First-principles data

| Crystal | Symmetry | Case | Theory | Remark | Result |
|---|---|---|---|---|---|
| monoclinic ZrO2 | - | point defect Ir(Zr), net spin 1 μB at charge -2 and 0 μB at charge -3 | HISS | one charge is never the lowest (negative U); such values missed their lab check | E_em for electron capture at q = -2 (vertical, if radiative) 0.27 eV; vertical optical transition energy for electron ionization at q = -3 2.33 eV |
| hydroxylated α-Al2O3(0001) termination with 15.3 μ-OH/nm² | - | F atom (in F4W; bonded to W; one of 4 alike) of the adsorbed product of the step O-H* + O-WF5* → (O)2WF4* + HF (earlier: WF6 binds at O-H and loses F as HF), coverage 0.73 per nm² | r²SCAN+rVV10 | the product may have lower forms | d(F–W) 1.89 angstrom; height above the topmost non-hydrogen atom of the adsorbate-free surface 2.3 angstrom |
| SiCl(CH3)3* fragmentation step giving SiCl(CH3)2* + CH3* on an Cu(111) slab | - | - | rev-vdW-DF2 | not checked against measurements | reaction energy relative to isolated adsorbed species, without coadsorbate interactions 0.53 eV |
| TiSi2 | Cmcm | Br migration by the interstitial mechanism, at rest Br takes a site of Si and pushes that atom out, in the fastest direction, along [001], under 1 bar each of HBr and H2, as if the solution stayed dilute and no compound formed | RPBE + harmonic transition-state theory on rescaled r²SCAN geometries and vibrations | not checked against measurements; the lowest interstitial has a host atom off its site, which may take a high barrier to reach; the small cell strains the saddle, raising its energy; one hop wasn't confirmed by a DFT saddle, so a barrier may be higher; a lower path may have been missed; reaching this path from the most stable site may cost more | base-10 logarithm of the permeability in atoms per meter per second at 100 °C -106.8; base-10 logarithm of the permeability in atoms per meter per second at 400 °C -51.5; base-10 logarithm of the permeability in atoms per meter per second at 800 °C -25.8 |
| monoclinic HfO2 | P2_1/c | point defect Pd(Hf), charge -3, spin 1/2, about C1 symmetry, nucleus: Pd with 4 O at 2.09 to 2.26 Å, part of the defect and with the most spin | DD-PBE0 on HSE06 geometries | transition-metal guests' couplings missed their lab check; the orbital term is left out, and may be large | isotropic ¹⁰⁵Pd hyperfine coupling a 139 MHz; axial term (A∥ − a)/2 of the hyperfine interaction with the palladium-105 nucleus 43.9 MHz |
| ordered Hf0.5Zr0.5O2 | Pc | point defect N(O), on the O site with 2 Hf + 2 Zr neighbours at a mean 2.19 Å, net spin 0 μB at charge +7 and 1 μB at charge +6, in a metastable form at charge +6 | HISS | it has rearranged away from the named sites; one charge is never the lowest (negative U); an unsure charge correction; a lower structure may be missing; the host also self-traps holes; such barriers missed their lab check, and real ones can be far lower | classical hole-capture energy barrier from the crossing of the configuration-coordinate curves, initial charge +6 2.14 eV; ΔE_b for h⁺ capture (Marcus), initial charge state +6 2.13 eV |
| orthorhombic Si2CN4 | Aea2 | point defect Zr(C) | DD-RSH-CAM | - | emission FWHM at 300 K for electron capture in charge state +1 0.72 eV |
| hydrogen interstitial defect in a-In-Nb-O, In/Nb = 5/1 | - | charge -1, with H bonded to In at 1.91 Å, In at 1.99 Å, and 2.52 Å from the nearest O | DFT (r2SCAN) | a learned potential made the glass; this method's wavenumbers just missed their lab check | highest H vibrational frequency in the harmonic approximation 1321 cm⁻¹; net atomic charge of H from Bader analysis -0.45 e |